Computed values

- gas-phase abstraction step [Cu(dmap)2] + OH → [Cu(CH₃N(CH₃)CH₂C(CH₃)O)(dmap)] + H₂O, dmap: 1-dimethylamino-2-propoxide: ωB97X-D3(BJ) ΔSr(T = 298 K, P = 1 bar) 22.5 J/(mol K), ΔZPVE from reactants to products -2.8 kJ/mol
- reaction Si2H6* + F* → SiH3SiH2* + HF* on Ru/Si-terminated CsCl-type RuSi(110) precovered with 12.3 F per nm², in-plane cell area 0.97 nm²: r2SCAN+rVV10//rev-vdW-DF2 (remark: the same calculation in rev-vdW-DF2 missed its lab check on clean surfaces' barriers; the surface itself rearranges; the layer rearranges into a lower form than its reference; an adsorbed state may be short-lived; it may split as it lands; the layer has a lower arrangement that the search missed; may include a further rebuilding of the surface; only an estimate, as no saddle converged) energy barrier measured from the isolated adsorbed reactants 1.04 eV
- amorphous InGaZnO_x (In/Ga/Zn molar ratio 1/3/6), O atom (neighbours Ga at 1.83 Å (which has 4 O), Zn at 1.98 Å (4 O), Zn at 2.02 Å (4 O), Zn at 2.27 Å (4 O); 2.4 Å from the defect) at interstitial H (charge -1; as H on metal; nearest metals Zn at 1.7 Å, Zn at 1.8 Å, Zn at 1.9 Å, Zn at 2.4 Å and Ga at 3.1 Å): r2SCAN (remark: not checked against measurements; a learned potential made the glass; usually not the lowest form at this charge; includes a lasting rearrangement of the glass; without the cell's charged background, about 0.2 eV higher per unit of positive charge; with the core hole its sign may differ) initial-state O 1s core-level binding energy shift relative to the O average in the defect-free film -0.11 eV, O 1s BE shift (initial state only, same atom, defective minus pristine) -0.57 eV
- Co (Fm-3m), adsorbed atomic N on the (111) surface, unreconstructed, with the B step (close-packed, with a triangular microfacet), on the vicinal (332) surface with terraces 11.3 Å wide, one N per 7.3 Å of step, with N at the step, bonded to 1 Co of the terrace, 1 Co of the step's edge and 2 Co of the step's foot: PBEsol (remark: converged only to about 0.04 eV) WF shift vs. the pristine surface 0.06 eV
- tetragonal strontium titanium trioxide (No. 140), osmium-for-titanium substitution, charge +1, spin 3/2, about C1 symmetry, nucleus: Ti with 6 O at 1.87 to 2.04 Å, 3.93 Å from the atom with the most spin, mean of 3 alike: PBEsol on HSE06 geometries (remark: some of the distortion may be the host's own) Voronoi atomic spin population ρ 0.028 electrons
- zinc-blende CdTe (F-43m), F on Te's site, in its lowest form at each charge: r2SCAN (remark: not checked against measurements) (−1/+1) CTL above the VBM 1.07 eV, dε(+1/-1)/dP, referenced to the VBM -133 meV/GPa, pressure coefficient of EC − ε(+1/-1) 213 meV/GPa
- solid Ru(C20H28) (C20H28 has SMILES CC(C)(C)C([c-]1cccc1)C([c-]1cccc1)C(C)(C)C), molecular crystal, space group P21212, 2 formula units per primitive cell, an ordered model of a disordered crystal: rev-vdW-DF2 ⟨Ru–C⟩ 2.171 Å, minimum intermolecular C–H distance 2.63 Å, closest intermolecular H···H contact 2.22 Å, closest intermolecular C···C contact 3.38 Å, minimum intermolecular Ru–C distance 4.30 Å
- gallium monophosphide, complex of hydrogen in an interstitial position and a silicon-for-gallium substitution, charge 0, C3v symmetry, local vibrational mode: the 3rd highest of 4, 2-fold degenerate: r2SCAN change in harmonic wavenumber when the defect's silicon-28 atom is replaced by silicon-30 -8.9 1/cm
- gallium monoarsenide, complex of an arsenic-site vacancy and a zinc-for-gallium substitution, charge -1, spin 1/2, about Cs symmetry, nucleus: Ga with 4 As at 2.45 to 2.46 Å, 4.14 Å from the atom with the most spin, mean of 2 alike: r2SCAN on HSE06 geometries (remark: this charge is never the stable one; the isotropic part lacks core polarization; in a test radical the isotropic part was over 25% off the all-electron value) Fermi contact term for ⁶⁹Ga 148 MHz, anisotropic part (A∥ − a_iso)/2 of the ⁶⁹Ga hyperfine interaction 6.51 MHz
- C (Fd-3m), N on C's site next to Sn on C's site, in its lowest form at each charge: HSE06 (−1/0) CTL above the VBM 3.83 eV, dε(0/-1)/dP, referenced to the VBM 3 meV/GPa, pressure coefficient of EC − ε(0/-1) 2 meV/GPa
- ordered Hf₀.₅Zr₀.₅O₂ (No. 7), zirconium–oxygen divacancy, at an O site coordinated by 1 Hf and 2 Zr (mean distance 2.11 Å), magnetic moment 0 μB in charge state -2 and 1 μB in charge state -3: r2SCAN + one-dimensional multiphonon theory with HSE06 coupling (remark: such values missed their lab check badly, and real capture can be far faster) direct multiphonon electron capture cross-section at 300 K, charge state -2 2.8e-20 cm²
- clean anatase TiO₂(101), reacted SiH2Cl2 (split into ClH2Si (on O and Ti) and Cl (on Ti)), surface coverage 0.86 nm⁻²: r2SCAN on r2SCAN+rVV10 geometries (remark: other products may be lower) ΔE_vac (adsorbate-covered minus adsorbate-free surface) 0.21 eV
- zinc-blende InP (F-43m), Be on In's site next to S on P's site, charge 0, C3v symmetry: RPBE at r2SCAN's lattice mean bond length d_Be–P from the defect Be to its 3 nearest P atoms (64-atom host supercell, 1×1×1 k-mesh) 2.232 Å
- baddeleyite (zirconium(IV) oxide), molybdenum-for-zirconium substitution, ground-state configuration in each charge state: r2SCAN (remark: not checked against measurements) relaxation volume of the defect with charge +2, electron chemical potential at the VBM -6.1 Å^3, relaxation volume of the defect with charge +2, electron chemical potential at the CBM -5.9 Å^3, biaxial strain coefficient of the formation energy ((001) plane, tensile strain positive) in charge state +2, Fermi energy at the valence-band maximum 154 meV/%, strain coefficient of the formation energy for uniaxial stress along [100], tension positive, charge state q = +2, EF = VBM 105 meV/%
- bare Au(111), ordered monolayer of the thiol C6H5F9S (R-SH → RS* + ½ H2, R = 1H,1H,2H,2H-perfluorohexyl), 2.75 molecules per nm², 1 per cell: rev-vdW-DF2 (remark: without the metal adatoms that real thiolates bind; without the herringbone reconstruction) number of gauche dihedrals in the tail chains 0 per cell, avg. no. of bonds to substrate 2 per molecule, average S–Au bond length (molecule–surface) 2.47 Å
- indium gallium oxide (amorphous, 3 In per 1 Ga), O atom (of a hydroxyl; neighbours Ga at 2.11 Å (which has 6 O), In at 2.27 Å (6 O), In at 2.57 Å (6 O); H at 0.974 Å; 0.97 Å from the defect) at interstitial H (charge +1; as a hydroxyl; nearest metals Ga at 2.4 Å, In at 2.6 Å, In at 2.7 Å, In at 2.8 Å and In at 3.1 Å): HSE06 ΔSCF on r2SCAN geometries (remark: a learned potential made the glass; without the cell's charged background, about 0.2 eV higher per unit of positive charge) O 1s chemical shift in binding energy, referenced to the average of all O sites in the defect-free film 1.10 eV